Calculated properties

(2×1)-reconstructed Ge(100) carrying one Br on every dimer atom, etch step (*Ge)2(*GeBr)GeBr + Br(g) → Ge-Br-Ge, with the radical bridging the two atoms whose bond has parted (Br• breaking the Ge-Ge dimer bond), surface unit cell of 1.28 nm²
functional: rev-vdW-DF2//r²SCAN+rVV10
remark: not checked against measurements; without the halogen atom's spin-orbit coupling
E(product) − E(separated reactants): -0.94 eV

wurtzite zinc oxide, missing Zn atom next to Ga substituting for Zn, M_tot = 1 μ_B at q = 0, M_tot = 0 μ_B at q = -1
functional: DD-r²SCAN
remark: such values missed their lab check
lattice relaxation energy in charge state 0, starting from the relaxed structure of charge state -1: 0.75 eV
Huang–Rhys factor in charge state 0, starting from the geometry of charge state -1: 23
ħΩ (charge 0, 0/-1 configuration coordinate): 27 meV
lattice relaxation energy in charge state -1, starting from the relaxed structure of charge state 0: 0.98 eV
Huang–Rhys factor in charge state -1, starting from the geometry of charge state 0: 26
ħΩ (charge -1, 0/-1 configuration coordinate): 33 meV

amorphous Ga2O3, Ga atom (neighbours O at 1.90, 1.94, 1.96, 1.96 and 1.98 Å; nearest metal Ga at 2.88 Å; 2.7 Å from the defect) at an O vacancy (charge +2; the missing O was bonded to 4 Ga; nearest metals Ga at 2.0 Å, Ga at 2.1 Å, Ga at 2.5 Å, Ga at 2.7 Å and Ga at 3.1 Å)
functional: HSE06 on r²SCAN geometries
remark: such values missed their lab check; a learned potential made the glass
⁷¹Ga quadrupolar coupling constant C_Q: 18.5 MHz
η (EFG): 0.03

(0001) slab in vacuum with 7 cation layers cleaved from bulk wurtzite GaN (space group P6_3mc), p(2×2), +P face capped with 3 OH⁻ and −P face with 3 H⁺, 1 Sc on Ga sites per 35 Å², dopants in the top cation layer of the −P face
functional: r²SCAN+rVV10
remark: not checked against measurements; sensitive to the arrangement of H; the k-mesh can miss a band edge
IP of the P+ surface: 5.12 eV
ionization energy (IE) at the face with negative polarization charge: 4.22 eV
electron affinity of the positive polar surface: 2.90 eV
electron affinity E_vac − E_C on the side with negative bound polarization charge: 2.00 eV
calculated band gap (counting any surface states): 2.2 eV

fluorinated (111) surface of bixbyite Y2O3 with 3.1 bridging F atoms per nm², following adsorption of 2.1 HF per nm², removal of one surface atom as H2O(g), surface unit cell of 1.94 nm²
functional: r²SCAN+rVV10
remark: not checked against measurements; an upper bound
removal energy of the most easily removed site found, with surface species providing any ligands: 1.79 eV

amorphous SiO2 with 4.1 F per nm², O atom (bonded to C and Hf, and to Si of the surface) of intact adsorbed Hf(MeCp)2Me(OMe), coverage 0.69 per nm²
functional: HSE06 ΔSCF on r²SCAN+rVV10 geometries
remark: not checked against measurements; one small patch, and a learned potential made the glass; the surface is metastable, as it has a lower form; partly dissociated, with a bond stretched by over 18%
core-level O 1s binding-energy shift (relative to O bonded to C and Hf in gaseous Hf(MeCp)2Me(OMe)): 2.26 eV

HfO2(001) (monoclinic, hydroxylated, bridging OH at 7.6 nm⁻²), surface Hf atom (bonded to 6 O, and to C of the adsorbate; 1.2 Å below the adsorbate-free surface's top heavy atom) beside intact adsorbed HfCp(NMe2)3, adsorbate coverage of 0.95 per nm²
functional: PBEsol ΔSCF on r²SCAN+rVV10 geometries
remark: its lab check passed, but had no case like this; partly dissociated, with a bond stretched by over 18%; its calibration, in a metal, may not carry over; at best metastable, as a reacted form is lower; less sure for a transition metal in a compound
Hf 4f7/2 core-level binding energy (CLBE, from the surface's pre-adsorption vacuum level, aligned to one measured peak): 20.71 eV

zinc-blende aluminum arsenide, Cr substituting for Al, net charge: -1, unpaired electrons: 4, free-carrier scattering omitted
functional: r²SCAN + T-matrix and Boltzmann transport
remark: this method missed its lab check on dopants that give free carriers; the defect's scattering is probably a little low; leaves out scattering by the defect's spin or reorientation
n_defect for a 10% reduction in κ_L at room temperature: 1.1e+18 cm⁻³
n_defect for a 50% reduction in κ_L at room temperature: 1.7e+19 cm⁻³

amorphous ternary oxide containing gallium and zinc in a mole ratio of 1 to 5, O atom (neighbours Zn at 1.91 Å (which has 4 O), Zn at 1.99 Å (4 O), Zn at 2.02 Å (5 O), Zn at 2.03 Å (4 O); 3.3 Å from the defect) at an O vacancy (charge 0; the missing O was bonded to 2 Ga and 1 Zn; nearest metals Ga at 1.3 Å, Ga at 1.5 Å, Zn at 2.6 Å, Zn at 3.1 Å and Zn at 3.1 Å), 1 eV smearing, energy calibration from the experimental ZnO peak position
functional: LAK with a full core hole on r²SCAN geometries
remark: such values missed their lab check; a learned potential made the glass
O K-edge onset energy (σ = 0.25 Mb): 532.21 eV
centre of gravity of the oxygen K-edge X-ray absorption spectrum over 528–548 eV: 538.64 eV
energy of the 1st of 2 peaks in the oxygen K-edge X-ray absorption spectrum: 534.9 eV
energy of the 2nd of 2 peaks in the O K-edge XANES: 545.8 eV

gaseous PCl2(OtBu), name: (tert-butoxy)dichlorophosphine
functional: G0W0@ωB97X-D3(BJ)//ωB97X-D3(BJ)
remark: not checked against measurements
ionisation energy of occupied level 18, counted from the highest, degenerate levels grouped: 20.8 eV
ionisation energy of occupied level 19, counted from the highest, degenerate levels grouped: 22.9 eV
ionisation energy of occupied level 20, counted from the highest, degenerate levels grouped: 24.8 eV
ionisation energy of occupied level 21, counted from the highest, degenerate levels grouped: 25.7 eV
ionisation energy of occupied level 22, counted from the highest, degenerate levels grouped: 26.2 eV
ionisation energy of occupied level 23, counted from the highest, degenerate levels grouped: 32.4 eV

trisilylamine adsorbed on Si(100)-(2×1), with one F on each dimer atom, coverage 0.85 per nm², reacted: split into Si3NH8F (with F from the surface, unbound) and H (on Si), 1 Si-H bond opened
functional: r²SCAN+rVV10
remark: not checked against measurements; other products may be lower
energy change on reactive adsorption of the gas-phase molecule (negative if exothermic): -1.17 eV

gaseous InCl(NMe3), name: chloro(trimethylamine)indium
functional: G0W0@ωB97X-D3(BJ)//ωB97X-D3(BJ)
ionisation energy of occupied level 1, counted from the highest, degenerate levels grouped: 8.2 eV

alpha-quartz germanium dioxide (space group P3_121), Al_i diffusion, path: the lowest for long-range travel along one line, charge +3
functional: DFT-r2SCAN
remark: not checked against measurements
activation barrier for hopping: 0.44 eV

aqueous oxidation of the Ge-Ge bond of Ge(OH)2-Ge on an edge of a ten-atom cage cut from germanium and capped with H, as on a (100) face (a cluster model of germanium) by H2O2, single-step oxidation in 1 M etchant, 3 extra water molecules treated explicitly
functional: ωB97M-V/C-PCM//B3LYP-D4
remark: this method missed its lab check; ωB97M-V's barriers for Ge and SiGe are far above those from measured etch rates
Δ‡G at 25 °C (greatest increase from the reactants or any preceding local minimum): 127.7 kJ/mol
log10 of the Eyring rate constant per bond (s⁻¹) at 25 °C and 1 M etchant: -9.6

the gas-phase ligand exchange GaH(C2H5)2 + SiH4 → GaH2(C2H5) + SiH3CH2CH3
functional: ωB97X-D3(BJ)
ΔS_r(T = 298 K, P = 1 bar): 24.2 J/(mol K)
ΔZPE_rxn: 1.7 kJ/mol

a 2-atom Mn cluster on Rh(111), lowest form found, unreacted with the surface
functional: RPBE
remark: the same calculation in r2SCAN+rVV10 missed its lab check
E_b = [n E_adatom/slab − E_cluster/slab − (n − 1) E_slab]/n: 0.06 eV
detachment energy of one atom to an isolated adatom: 0.12 eV
average energy per atom needed to remove all atoms of the cluster from the surface to vacuum as free atoms: 3.12 eV